Task: estimate the r2SCAN+SOC result for WAu5 (Cmmm).
Answer: energy of formation 0.39 eV/atom

Task: estimate the LDA result for Ba2LuBiO6 (R-3) (remark: doubtful: it includes the strain energy of another functional's geometry).
Answer: energy of formation -2.82 eV/atom

Task: estimate the r2SCAN result for Hf2TiCN2 (I4/mmm).
Answer: energy of formation -1.68 eV/atom

Task: estimate the r2SCAN+rVV10 result for tetragonal Rh$_3$In (I4/mmm).
Answer: energy of formation -0.21 eV/atom

Q: What does PBEsol give for tetragonal SrCu$_2$Te$_2$ (I4/mmm)?
A: The energy of formation is -0.61 eV/atom.

Q: What does PET-OMat-S (machine-learned potential) give for trigonal Li$_3$YAs$_2$ (P$\bar{3}$m1)?
A: The energy of formation is -1.01 eV/atom.

Q: What does r2SCAN give for tetragonal Sr$_4$NiPtZn$_2$N$_2$ (I4/mmm)?
A: The energy of formation is -0.45 eV/atom.

Task: estimate the LDA result for tetragonal CaMgSe$_2$ (P4/mmm).
Answer: energy of formation -1.65 eV/atom

Q: What does r2SCAN give for rhombohedral Pb$_4$MgSe$_5$ (R$\bar{3}$m)?
A: The energy of formation is -0.81 eV/atom.

Task: estimate the PBEsol result for tetragonal Ir$_2$MnAl (P4/mmm).
Answer: energy of formation -0.48 eV/atom

Q: What does PBEsol give for trigonal Cs$_3$Br$_2$I (P$\bar{3}$m1)?
A: The energy of formation is -1.83 eV/atom.

Q: What does HSE06 give for Mo4AlGeC2 (P-6m2) (remark: doubtful: it includes the strain energy of another functional's geometry)?
A: The energy of formation is -0.12 eV/atom.

Task: estimate the LDA result for In6BiSb2Te2Se (C2/m) (remark: doubtful: it includes the strain energy of another functional's geometry).
Answer: energy of formation -0.17 eV/atom

Q: What does vdW-DF-cx give for rhombohedral ZrNb$_2$C$_2$ (R$\bar{3}$m)?
A: The energy of formation is -0.74 eV/atom.

Task: estimate the r2SCAN result for rhombohedral Rb$_2$KAu$_3$Bi$_2$ (R$\bar{3}$m).
Answer: energy of formation -0.43 eV/atom

Q: What does MS-PBEl give for rhombohedral AlB$_3$N$_3$P (R3m)?
A: The energy of formation is -0.58 eV/atom.

Task: estimate the PBEsol result for triclinic CuHg$_2$InTeS$_3$ (P1).
Answer: energy of formation -0.30 eV/atom

Task: estimate the LDA result for Ti3GaC2 (P63/mmc) (remark: doubtful: it includes the strain energy of another functional's geometry).
Answer: energy of formation -0.92 eV/atom

Task: estimate the r2SCAN result for trigonal ordered In$_{0.25}$Al$_{0.75}$As (P3m1).
Answer: energy of formation -0.55 eV/atom

Q: What does MACE-MPA-0 (machine-learned potential) give for BaPtIn5 (P4/mmm)?
A: The energy of formation is -0.39 eV/atom.

Q: What does PBEsol give for monoclinic ordered CuGaSe$_{0.5}$S$_{1.5}$ (C2)?
A: The energy of formation is -0.57 eV/atom.

Q: What does LDA give for trigonal NbTi$_2$C$_2$N (P3m1)?
A: The energy of formation is -1.21 eV/atom.

Task: estimate the PBEsol result for monoclinic Zr$_4$VWN$_6$ (C2/m) (remark: not the ground state).
Answer: energy of formation -1.45 eV/atom

Q: What does LDA give for In4AlAs5 (R3m) (remark: doubtful: it includes the strain energy of another functional's geometry)?
A: The energy of formation is -0.23 eV/atom.